DFT results

r2SCAN run on LiLa2FeO6 in R-3, cadmium at the lithium position, substituted fraction x = 1/4 (remark: not the ground state) finished: total magnetization of the cell = 11 Bohr magnetons, maximum site-projected spin moment = 2.330 Bohr magnetons
PBEsol run on InAl5As6 in R3, neutral arsenic monovacancy (site 4 of 4), simulation box of 24 atoms (remark: doubtful) finished: total magnetization of the cell = 0.277 Bohr magnetons, maximum site-projected spin moment = 0.016 Bohr magnetons
SOGGA run on powellite (calcium molybdate), scandium at the calcium position, substituted fraction x = 1/8 finished: total magnetization of the cell = 1.001 Bohr magnetons, maximum site-projected spin moment = 0.289 Bohr magnetons
r²SCAN+rVV10 run on Cs2MoCl4I2 in I4/mmm, neutral cesium monovacancy, simulation box of 36 atoms finished: total magnetization of the cell = 7 Bohr magnetons, maximum site-projected spin moment = 1.348 Bohr magnetons
vdW-DF-cx run on Zn2BiVO6 in P-1, germanium at the bismuth position, substituted fraction x = 1/4 finished: total magnetization of the cell = 1 Bohr magnetons, maximum site-projected spin moment = 0.492 Bohr magnetons
rSCAN run on TiSiO4 in F-43m, V substituting for Si, 1 in 4 finished: total magnetization of the cell = 1 Bohr magnetons, maximum site-projected spin moment = 0.665 Bohr magnetons
r²SCAN+D3(BJ) run on magnesium metavanadate in C2/c, indium at the magnesium position, substituted fraction x = 1/4 finished: total magnetization of the cell = 1 Bohr magnetons, maximum site-projected spin moment = 0.193 Bohr magnetons
r2SCAN run on wurtzite magnesium telluride in P63mc, cobalt at the magnesium position, substituted fraction x = 1/24 finished: total magnetization of the cell = 3 Bohr magnetons, maximum site-projected spin moment = 2.458 Bohr magnetons